First-principles data

formula & space group & case & method & remark & CBM effective mass [mₑ] & measured \\
\hline
HfZr3O8 & Pmm2 & - & PBEsol & - & 0.80 & - \\
Zn2GeO3 & P3m1 & - & LDA (VWN) & - & 0.27 & - \\
monoclinic TaVSe$_5$ & Pm & under biaxial strain of +2% in the (001) plane & PBE+D3(BJ) & doubtful: the gap is so narrow that the bands may be inverted & 1.74 & - \\
LaIn2N3 & P-3m1 & - & r2SCAN & - & 0.15 & - \\
alpha-quartz SiO$_2$ & - & under biaxial strain of -1% in the (0001) plane & PBEsol & - & 0.49 & SiO2 (amorphous): electron mass = 0.5 m_e (film, tunnelling effective mass, thermally grown thin oxide, Fowler-Nordheim tunnelling) \\
tungstenite (WS$_2$) & P6$_3$/mmc & -1.5% axial strain in the [11$\bar{2}$0] direction & LAK & doubtful & 0.53 & - \\
tetragonal Y$_2$O$_3$ & P$\bar{4}$2$_1$c & under biaxial strain of +2.4% in the (110) plane & TPSS & - & 0.51 & - \\
tetragonal Cs$_2$SrV$_4$O$_{12}$ & P4/mmm & - & AM05 & - & 2.29 & - \\
Rb4HCl3 & P4/mmm & - & PBEsol+D3 & - & 0.50 & - \\
trigonal MgZnSSe & P3m1 & under biaxial strain of +3% in the (0001) plane & PBEsol & - & 0.16 & - \\
monoclinic Ga$_2$ScInN$_4$ & P2/m & - & r2SCAN & - & 0.26 & - \\
Ga3AlN4 & Pm & -1% biaxial strain in the (001) plane & RPBE & - & 0.21 & - \\